First-principles data

ScNiSi3 (space group #65) | vdW-DF-cx (remark: doubtful: it includes the strain energy of another functional's geometry) | ΔEf -0.66 eV atom⁻¹
La2Ta2O5Se2 (space group I4/mmm) | r2SCAN | ΔEf -2.81 eV atom⁻¹
Sc6TeO12 (space group #148) | PBEsol | ΔEf -3.15 eV atom⁻¹
BiI2Br (space group P1) | HSE06+D3(BJ) | ΔEf -0.88 eV atom⁻¹
Ti2HfIr2CoAlGa (space group #24) | HSE06 | ΔEf -0.67 eV atom⁻¹
OsRu2Pd4 (space group #12) | r2SCAN | ΔEf 0.16 eV atom⁻¹
Ba2ZnSn (space group #225) | r2SCAN (remark: doubtful: it includes the strain energy of another functional's geometry) | ΔEf -0.52 eV atom⁻¹
Ti2IrRh (space group #63) | PBEsol | ΔEf -0.80 eV atom⁻¹
chalcopyrite MgSnAs2 (space group I-42d) | PBEsol | ΔEf -0.27 eV atom⁻¹
Pd20Te7 (space group #148) | r2SCAN | ΔEf -0.29 eV atom⁻¹
Li8Ba2BiSb3 (space group #6) | PBEsol | ΔEf -0.77 eV atom⁻¹
Fe2MnSnN (space group #123) | LDA (remark: doubtful) | ΔEf -0.36 eV atom⁻¹